Crystal & Space group & Functional & Remark & Result & measured \\
\hline
PrP5O14 & P2_1/c, No. 14 & r2SCAN shifted to the HSE06 gap & - & n∞ 1.60; electronic dielectric constant 2.57; index of refraction at 589 nm 1.61; double refraction at long wavelengths 0.022; birefringence at 589 nm 0.022; Abbe number (νd) 79 & refractive index = 1.65 (monoclinic I) \\
Cs2NdNpO6 & Fm-3m & r2SCAN shifted to the HSE06 gap & 4f levels left out & n∞ 2.08; electronic dielectric constant 4.33; index of refraction at 589 nm 2.16; Abbe number (νd) 18; direct absorption onset at α = 1 μm⁻¹ 3.88 eV; calculated absorption threshold measured from the band-gap energy 0.85 eV & - \\
Mg2HfSnN4 & P2/m, No. 10 & r2SCAN shifted to the HSE06 gap & - & n∞ 2.50; electronic dielectric constant 6.25; index of refraction at 589 nm 2.62; double refraction at long wavelengths 0.161; birefringence at 589 nm 0.198; Abbe number (νd) 15 & - \\
Sr2CaSnH2 & Cmcm, No. 63 & r2SCAN+rVV10 shifted to the HSE06 gap & - & n∞ 3.34; electronic dielectric constant 11.1; index of refraction at 589 nm 2.82; double refraction at long wavelengths 0.302; birefringence at 589 nm 1.232; direct absorption onset at α = 1 μm⁻¹ 0.98 eV & - \\
La2CoScO6 & Fm-3m & r2SCAN+U shifted to the HSE06 gap & - & n∞ 2.22; electronic dielectric constant 4.95; index of refraction at 589 nm 2.28; Abbe number (νd) 30; direct absorption onset at α = 1 μm⁻¹ 4.75 eV; calculated absorption threshold measured from the band-gap energy 0.55 eV & - \\
C18H10F8 & P-1, No. 2 & r2SCAN+rVV10 shifted to the HSE06 gap & - & n∞ 1.91; electronic dielectric constant 3.66; index of refraction at 589 nm 2.20; double refraction at long wavelengths 0.916; birefringence at 589 nm 1.498; direct absorption onset at α = 1 μm⁻¹ 2.78 eV & - \\
Na2Cu2ThSe4 & C2/m, No. 12 & r2SCAN shifted to the HSE06 gap & - & n∞ 2.56; electronic dielectric constant 6.53; index of refraction at 589 nm 2.87; double refraction at long wavelengths 0.181; birefringence at 589 nm 0.285; direct absorption onset at α = 1 μm⁻¹ 2.14 eV & - \\
TlFe3F9 & Amm2, No. 38 & r2SCAN+U shifted to the HSE06 gap & - & n∞ 1.66; electronic dielectric constant 2.75; index of refraction at 589 nm 1.73; double refraction at long wavelengths 0.052; birefringence at 589 nm 0.099; direct absorption onset at α = 1 μm⁻¹ 1.29 eV & - \\
Na3Sc2RhO6 & C2/m, No. 12 & r2SCAN shifted to the HSE06 gap & - & n∞ 1.98; electronic dielectric constant 3.94; index of refraction at 589 nm 2.03; double refraction at long wavelengths 0.162; birefringence at 589 nm 0.183; Abbe number (νd) 28 & - \\
Y2AtCl2 & C2/m, No. 12 & r2SCAN+rVV10 shifted to the HSE06 gap & - & n∞ 2.84; electronic dielectric constant 8.06; index of refraction at 589 nm 2.20; double refraction at long wavelengths 0.285; birefringence at 589 nm 1.955; direct absorption onset at α = 1 μm⁻¹ 1.33 eV & - \\
CaAl2Si2-type BaMg2As2 & - & r2SCAN+rVV10 shifted to the HSE06 gap & - & n∞ 2.82; electronic dielectric constant 7.96; index of refraction at 589 nm 3.41; double refraction at long wavelengths 0.061; birefringence at 589 nm 0.093; direct absorption onset at α = 1 μm⁻¹ 2.24 eV & - \\
Nd(NO3)3·6H2O & P-1, No. 2 & r2SCAN+rVV10 shifted to the HSE06 gap & - & n∞ 1.57; electronic dielectric constant 2.48; index of refraction at 589 nm 1.59; double refraction at long wavelengths 0.120; birefringence at 589 nm 0.127; Abbe number (νd) 48 & refractive index = 1.56 (at 589 nm, greatest principal value) \\
K2NpSbTe4 & P2/m, No. 10 & r2SCAN+rVV10 shifted to the HSE06 gap & - & n∞ 2.90; electronic dielectric constant 8.43; index of refraction at 589 nm 3.58; double refraction at long wavelengths 0.364; birefringence at 589 nm 0.785; direct absorption onset at α = 1 μm⁻¹ 2.00 eV & - \\
C10H14N4O4S & Fdd2, No. 43 & r2SCAN+rVV10 shifted to the HSE06 gap & - & n∞ 1.72; electronic dielectric constant 2.94; index of refraction at 589 nm 1.76; double refraction at long wavelengths 0.115; birefringence at 589 nm 0.133; Abbe number (νd) 21 & - \\
C26H28N4O10 & P-1, No. 2 & r2SCAN+rVV10 shifted to the HSE06 gap & - & n∞ 1.79; electronic dielectric constant 3.21; index of refraction at 589 nm 1.91; double refraction at long wavelengths 0.353; birefringence at 589 nm 0.551; direct absorption onset at α = 1 μm⁻¹ 2.61 eV & - \\
FeC6N2H4Br2 & Pmc2_1, No. 26 & r2SCAN+rVV10 shifted to the HSE06 gap & - & n∞ 1.95; electronic dielectric constant 3.79; index of refraction at 589 nm 2.17; double refraction at long wavelengths 0.422; birefringence at 589 nm 0.738; direct absorption onset at α = 1 μm⁻¹ 2.39 eV & - \\